bare TiN(100), reaction BuCCH → C6H9* + H* (by C-H scission, with the H going to the surface's N; BuCCH = 1-hexyne), 1.16 nm² cell / RPBE//r2SCAN+rVV10 (remark: r2SCAN+rVV10 missed its lab check on barriers) / activation energy from the adsorbed state 0.92 eV / TS energy relative to separated reactants 1.20 eV
free pair of neutral zinc and hafnium atoms, lowest state found, impact parameter b = 0, vs. E_cm / scalar-relativistic CCSD(T) (remark: not checked against measurements; lacks spin-orbit coupling, which matters here; less sure, as one determinant describes the pair poorly) / closest-approach distance at 1 eV 2.192 Å / closest-approach distance at 3 eV 1.972 Å / closest-approach distance at 10 eV 1.667 Å
reaction 3 Ir(EtCp)(cod)(g) + 5 SiH3N(CH3)2(g) → Ir3Si5(s) + 3 cyclo[C(CHCH3)CHCHCHCH](g) + 3 CHCCCH(g) + 17/2 C2H2(g) + 5 HCN(g) + 28 H2(g), cod: 1,5-cyclooctadiene / optB88-vdW//rev-vdW-DF2 (remark: this method missed its lab check, putting depositions too far uphill) / reaction energy (electronic) 44.74 eV / free energy of reaction, ΔG_r, at 200 °C and a partial pressure of 1 bar for each gas 11.55 eV / free energy of reaction, ΔG_r, at 300 °C and a partial pressure of 1 bar for each gas 5.92 eV / free energy of reaction, ΔG_r, at 400 °C and a partial pressure of 1 bar for each gas 0.22 eV
InGaZnO₄ with an amorphous structure, Ga atom (neighbours O at 1.81, 1.86 and 1.88 Å; H at 1.58 Å; nearest metal Ga at 3.17 Å; 1.58 Å from the defect) at an O vacancy holding one H (charge +1; as H on metal; the missing O was bonded to 1 In, 1 Ga and 1 Zn; nearest metals Ga at 1.8 Å, Zn at 2.1 Å, In at 2.4 Å, Zn at 3.0 Å and Ga at 3.5 Å) / HSE06 on r2SCAN geometries (remark: such values missed their lab check; a learned potential made the glass; includes a lasting rearrangement of the glass) / ⁷¹Ga quadrupole coupling constant (C_Q) -12.9 MHz / quadrupolar asymmetry 0.63
gaseous SnMe2(NH2)2, name: diamidodimethyltin / ωB97X-D3(BJ) / zero point energy (ZPE) 3.334 eV
Ti:Hf₀.₅Zr₀.₅O₂ in the antipolar Pbca phase, 25 cation% Ti, fully relaxed, single Hf₁₂Zr₁₂Ti₈O₆₄ SQS / r2SCAN+rVV10 / effective number of nearest neighbors of Ti 6.5 / average bond length of Ti 2.037 Å / effective number of nearest neighbors of Hf 6.8 / average bond length of Hf 2.125 Å / effective number of nearest neighbors of Zr 6.8 / average bond length of Zr 2.137 Å
sapphire (Al₂O₃), phosphorus substituting for oxygen, each chemical potential set to the energy per atom of the pure element / rev-vdW-DF2 with HSE06 band edges (remark: not checked against measurements) / defect formation enthalpy with the Fermi energy at midgap 11.13 eV / q minimizing the formation energy E_f(q) at E_F = E_g/2 above the VBM 0.00 e
the reaction CH3C(CH2)CH3* → CH3C(CH)CH3* + H* on Ru(10-15) / RPBE//rev-vdW-DF2 (remark: not checked against measurements) / reaction energy relative to isolated adsorbed species, without coadsorbate interactions -0.06 eV
*CH₂C → *CHC + *H on RuAl(100) (Al-terminated) / harmonic transition-state theory on r2SCAN+rVV10//rev-vdW-DF2 (remark: the same calculation in rev-vdW-DF2 missed its lab check on barriers) / log10 of the forward rate constant in s⁻¹ at 200 °C 3.2 / log10 of the forward rate constant in s⁻¹ at 300 °C 4.9 / log10 of the forward rate constant in s⁻¹ at 400 °C 6.1 / base-10 logarithm of the per-site reverse rate constant in s⁻¹ at 300 °C and unit coverages 7.0
α-quartz SiO₂ in P3₂21, copper substituting for silicon, charge -2, spin 1/2, about C2 symmetry, nucleus: O with 2 Si at 1.61 to 1.65 Å, 4.4 Å from the atom with the most spin, mean of 2 alike / HSE06 / ¹⁷O hyperfine coupling (A_xx + A_yy + A_zz)/3 -0.59 MHz / axial component of the ¹⁷O hyperfine tensor, (A∥ − A_iso)/2 -0.47 MHz / C_Q(¹⁷O) -4.90 MHz / η_EFG 0.37 / net spin within the atom's Voronoi cell 0.002 electrons / p-orbital spin population in the atom's PAW sphere 0.002 electrons
amorphous indium gallium zinc oxide with an atomic ratio of In:Ga:Zn = 2:2:1, In atom (bonded to 6 O; 3.55 Å from the defect) at interstitial H (charge -1; as a hydroxyl; nearest metals In at 2.6 Å, In at 2.6 Å, In at 2.7 Å, Ga at 2.8 Å and In at 2.8 Å) / r2SCAN (remark: not checked against measurements; a learned potential made the glass; it may ionize in a larger cell; metals trap two of the electrons, and in HSE06 such forms are almost never as stable as charge +1; without the cell's charged background, about 0.2 eV higher per unit of positive charge; with the core hole its sign may differ) / ΔE_B(In 1s, initial state) with respect to the pristine-film In average -0.29 eV / initial-state chemical shift of the In 1s XPS binding energy from the same atom's defect-free value 0.00 eV
the gas-phase dissociation InMeI2⁻ → InMeI⁻ + I / ωB97M-V//ωB97X-D3(BJ) (remark: not checked against measurements) / dissociation energy at 0 K 2.29 eV
K3Au5Tl in Imma, r2SCAN structure, axes a < c < b / PBEsol + Boltzmann transport with a constant relaxation time (remark: the same calculation in r2SCAN missed its lab check on Hall coefficients for a constant mean free path) / ordinary low-field Hall coefficient R_H for B ∥ a at 295 K (negative for electrons) -23.1 ×10⁻¹⁰ m³/C / ordinary low-field Hall coefficient R_H for B ∥ b at 295 K (negative for electrons) -12.1 ×10⁻¹⁰ m³/C / low-field ordinary Hall coeff. (295 K, B ∥ c, n-type negative) -3.35 ×10⁻¹⁰ m³/C / ordinary R_H at 295 K (low-field limit, directional average, negative if electron-like) -12.9 ×10⁻¹⁰ m³/C
CH₃CH₂CH₂* dissociation to CH₃CH₂CH* + H* at the (111) surface of nickel / harmonic transition-state theory on RPBE//rev-vdW-DF2 / log10 of the forward rate constant in s⁻¹ at 200 °C 10.0 / log10 of the forward rate constant in s⁻¹ at 300 °C 10.6 / log10 of the forward rate constant in s⁻¹ at 400 °C 11.0 / base-10 logarithm of the per-site reverse rate constant in s⁻¹ at 300 °C and unit coverages 7.1
amorphous indium gallium zinc oxide with an atomic ratio of In:Ga:Zn = 5:1:6, O atom (neighbours In at 2.09 Å (which has 5 O), In at 2.19 Å (6 O), In at 2.37 Å (6 O), In at 2.45 Å (6 O)), pristine, quenched model 3, 1 eV broadening, energies calibrated against the measured ZnO peak / r2SCAN with a full core hole (remark: not checked against measurements; a learned potential made the glass) / absolute height of the 1st of 2 peaks in the oxygen K-edge absorption spectrum 1.04 Mb / O K-edge absorption cross section at the 2nd of 2 peaks 0.84 Mb
AlMe3 adsorbed on bare rutile SnO2(110), coverage 0.78 per nm², intact / r2SCAN+rVV10 (remark: the gap nearly closes, so it's sensitive to the cell and method; at best metastable, as a reacted form is lower in r2SCAN+rVV10) / slab deformation energy 0.37 eV / molecular deformation energy on adsorption 0.65 eV / interaction energy of the deformed adsorbate and surface -2.88 eV / change in nonlocal dispersion energy on adsorption -0.44 eV
gaseous Fe(CO)4(NCMe)⁺, doublet, cation of: (acetonitrile)tetracarbonyliron / ωB97X-D3(BJ) / minimum center–ligand bond length r(Fe–C) 1.854 Å / max. central atom-ligand distance d(Fe-C) 1.940 Å / Fe–N distance 1.974 Å / smallest C–Fe–C bond angle 90 deg / largest angle subtended at Fe by two C atoms 169 deg / θ_min(C–Fe–N) 89 deg
SiI₃OCH(CH₃)₂_ads → SiI₂OCH(CH₃)₂_ads + I_ads on silicon-terminated TiSi₂(111) with the C54 structure / rev-vdW-DF2 / d(Si–I) at the transition state for the bond being cleaved 2.66 Å / abs(ν_imag) at the TS, rigid slab 32 cm^-1 / q_Bader(ads) at the TS -0.19 e / zero-point energy correction to the forward activation energy -0.02 eV
HfO₂ in the tetragonal P42/nmc phase with 12.5% cerium substitution on the cation sublattice, in-plane cell vectors of the polar phase's (001) plane scaled by 0% biaxial strain, own orientation of lowest energy, one special quasi-random Hf₂₈Ce₄O₆₄ cell / LDA (remark: the same calculation in r2SCAN+rVV10 missed its lab check; the tetragonal cell is distorted, and is tetragonal only on average) / average clamped static dielectric constant 39.6 / ε_⊥ at constant strain (4-fold axis in-plane) 41.3 / smallest principal component of the clamped static dielectric tensor 23.0 / ε_2^S (static, ε_1^S ≤ ε_2^S ≤ ε_3^S, principal values) 37.5 / maximum principal static dielectric constant, strain-clamped 58.4
(0001) facet of a graphite crystal, one impact of a neutral 14 eV Ar atom, angle to normal: 45°, impact parameters: 1.47 Å and 0.92 Å (two top-layer C atoms), slab temperature: 0 K, depth origin: topmost host atom, positive downward / r2SCAN molecular dynamics (remark: one trajectory, not a mean) / ΔE_pot at 58.3 fs 4.96 eV / ΔE_pot at 70.5 fs 4.25 eV / ΔE_pot at 82.5 fs 4.42 eV / ΔE_pot at 94.5 fs 3.84 eV / ΔE_pot at 106.4 fs 4.27 eV / ΔE_pot at 147.2 fs 3.59 eV
W(110) with 3.5 Cl/nm² on the terrace, etch step *WOCl + *Cl → WOCl2(g) (the W is an adatom, and takes Cl from the terrace), surface unit cell of 1.13 nm² / RPBE//r2SCAN+rVV10 (remark: not checked against measurements) / reaction energy with the adsorbed products as the final state 0.86 eV / reaction energy to the adsorbed product in its lowest form found 0.52 eV
reaction Sc(MeCp)2* → Sc(cyclo[C(CH2)CHCHCHCH])(MeCp)* + H* on Sc/Si-terminated ScSi(010) (axes c < a < b) / rev-vdW-DF2 (remark: the barrier may be too low, as DFT didn't follow the whole path) / d(C–H) at the transition state for the bond being cleaved 1.55 Å / abs(ν_imag) at the TS, rigid slab 970 cm^-1 / q_Bader(ads) at the TS -0.57 e / zero-point energy correction to the forward activation energy -0.10 eV
amorphous indium zinc oxide with an atomic In:Zn ratio of 1:2, O atom (bonded to 1 In and 3 Zn; 3.46 Å from the defect) at interstitial H (charge +1; as a hydroxyl; nearest metals Zn at 2.5 Å, Zn at 2.6 Å, In at 2.6 Å, In at 2.6 Å and Zn at 2.8 Å) / r2SCAN (remark: such values missed their lab check; a learned potential made the glass) / NQCC C_Q for ¹⁷O 1.83 MHz / quadrupolar asymmetry 0.73
CoCl⁻ + H dissociation channel of electron attachment to an isolated CoHCl molecule / ωB97M-V//ωB97X-D3(BJ) (remark: not checked against measurements) / thermochemical onset at 0 K 1.24 eV